When Y–O bond cleavage in YCl2(H2O)-OY(OH)2(H2O) (a cluster model of Y2O3) by HF in aqueous solution (3 further explicit waters, etchant at 1 mol/L, a path on which the metal first binds the new group) is calculated with ωB97M-V/SMD//B3LYP-D4 (remark: this method missed its lab check; includes the metal's uptake of water; the metal may hold too few waters; forms with a further bridge, which can be much lower, were left out), the Gibbs energy of the intermediate relative to the separated reactants (with the bond whole and a new group other than water on the metal, 25 °C) is -159.5 kJ/mol, the Gibbs energy of the second transition state relative to the separated reactants (Y-O breaks, 25 °C) is -104.8 kJ/mol and the Gibbs energy of the product complex relative to the separated reactants (25 °C) is -119.5 kJ/mol. We ran ωB97M-V/SMD//B3LYP-D4 on the aqueous cleavage of the Si-O bond of Si(OH)2-O in the ring Si(OH)2O(Si(OH)2O) (a cluster model of strained SiO2) by HF with H3O⁺ (3 further explicit waters, etchant at 1 mol/L, its parts already together, associative path) (remark: this method missed its lab check) and found that its Gibbs energy of the intermediate relative to the separated reactants (adduct, 25 °C) is -10.2 kJ/mol. When the wet chemical oxidation of the Ga-P bond in GaP (cluster model Ga(OH)2(H2O)-PH2) by HO2⁻ in water (3 further explicit waters, etchant at 1 mol/L, multistep oxidation) is calculated with ωB97M-V/C-PCM//B3LYP-D4 (remark: this method missed its lab check; includes the metal's uptake of water; the metal may hold too few waters), the Gibbs energy of the intermediate relative to the separated reactants (with the bond whole and no new group other than water on the metal after the oxidant has split, 25 °C) is -385.7 kJ/mol and the Gibbs energy of the second transition state relative to the separated reactants (Ga-P breaks and 2 H transfers, 25 °C) is -342.4 kJ/mol. When the aqueous cleavage of the Sn-N bond of Sn(OH)3-NHSn(OH)3 (a cluster model of the oxidised surface of a nitride of Sn) by HF (3 further explicit waters, etchant at 1 mol/L, a path on which the metal first binds the new group) is calculated with ωB97M-V/C-PCM//B3LYP-D4 (remark: this method missed its lab check; includes the metal's uptake of water; the metal may hold too few waters; forms with a further bridge, which can be much lower, were left out), the Gibbs energy of the intermediate relative to the separated reactants (with the bond whole and a new group other than water on the metal, 25 °C) is -140.2 kJ/mol, the Gibbs energy of the second transition state relative to the separated reactants (Sn-N breaks and H transfer, 25 °C) is -70.9 kJ/mol and the Gibbs energy of the product complex relative to the separated reactants (25 °C) is -149.1 kJ/mol. When Si–O bond cleavage in Si(OH)2F-OSiH3 (a cluster model of SiO2) by H3PO4 in aqueous solution (3 further explicit waters, etchant at 1 mol/L, associative path) is calculated with ωB97M-V/SMD//B3LYP-D4 (remark: this method missed its lab check), the Gibbs energy of the intermediate relative to the separated reactants (adduct, 25 °C) is 26.9 kJ/mol. When the aqueous cleavage of the Si-F bond of Si(OH)3-F by H3PO4 (3 further explicit waters, etchant at 1 mol/L, associative path) is calculated with r²SCAN-D4/SMD//B3LYP-D4 (remark: this method missed its lab check), the Gibbs energy of the intermediate relative to the separated reactants (adduct, 25 °C) is 11.8 kJ/mol.